First-principles data

## WRh₂Co (Ama2, No. 40), neutral Co on the W site, cell size N_atoms = 32
rMS-RPBEl results
remark: doubtful
total spin moment ms of the cell: 13 μ_B

## tetragonal strontium titanate, Au-on-Ti substitution, 1 in every 8 substituted
DSH results
remark: doubtful
total spin moment ms of the cell: 0.500 μ_B
maximum spin magnetic moment on a single atom: 0.247 μ_B

## sodium hydride (Fm-3m, No. 225), neutral Na-site vacancy, cell size N_atoms = 54
AM05 results
total spin moment ms of the cell: 1 μ_B
maximum spin magnetic moment on a single atom: 0.070 μ_B

## ordered GaTe₀.₅S₀.₅, Sn-on-Ga substitution (next to 1 Ga and 3 Te) in a sheet, 1 in every 18 substituted
r2SCAN results
remark: doubtful
total spin moment ms of the cell: 0.500 μ_B
maximum spin magnetic moment on a single atom: 0.105 μ_B